Within PBEsol, the (30-31) LuHf3Be4Ge4 surface (space group P-6m2) is found to have a γ_surf of 2.05 J/m2.
Within r²SCAN+rVV10, the (110) cubic antiperovskite Ca3GeO surface (remark: may be polar) is found to have a γ_surf of 1.60 J/m2.
A (122)-oriented surface of (ClF4)(BF4) (space group Amm2) was studied in r²SCAN+rVV10 (remark: perhaps lowered by a distortion), where its γ_surf equals 0.17 J/m2.
the (10-11) SrBrF3 surface (space group P-6m2) was studied in r2SCAN (remark: perhaps lowered by a distortion), where its γ_surf equals 0.32 J/m2.
Within r2SCAN, the (20-1) surface of Ag2PdPtS4 (space group C2/m) (remark: may be polar) is found to have a γ_surf of 0.61 J/m2.
Within r²SCAN+rVV10, the (211) YMoB4 surface (space group Pbam) is found to have a γ_surf of 2.75 J/m2.
the (0001) In2C3Te3 surface (space group P3m1) was studied in r²SCAN+rVV10, where its γ_surf equals 0.14 J/m2.
the (211) CdIn surface (space group P4/mmm) was studied in r²SCAN+rVV10, where its γ_surf equals 0.61 J/m2.